First-principles data

ωB97X-D3(BJ) predicts that the prereaction complex for gas-phase formation of PtF4I2 and HF from PtF5I and HI by protonolysis (spin multiplicity 3) has a Pt-F bond length (bond that breaks during the reaction) of 2.00 Å, a platinum-fluorine bond order from Mayer analysis for the bond that the reaction breaks of 0.44, a H-I bond length (bond that breaks during the reaction) of 1.62 Å, a hydrogen-iodine bond order from Mayer analysis for the bond that the reaction breaks of 0.96, a Pt-I internuclear distance for the bond formed in going from reactants to products of 3.45 Å and a bond order (Mayer) of the Pt–I bond formed on going from reactants to products of 0.00.